B2 IrAl [Pm-3m, No. 221], +0.75% biaxial strain parallel to (111)
functional: PET-OMat-S (machine-learned potential)
atomic volume: 13.8 Å³/atom

C6H4FNO2 [P-1, No. 2], pressurized to 1.5 GPa
functional: HSE06+D3
calculated band gap Eg: 4.71 eV

InPbSb (indium lead antimonide) [P63mc, No. 186], +1.5% biaxial strain parallel to (0001)
functional: r²SCAN
(0001) out-of-plane strain: -1.271 %

CsInTe (cesium indium telluride) [Cmcm, No. 63]
functional: PBEsol
density of states within about 0.2 eV of the Fermi energy: 0.087 states/eV per atom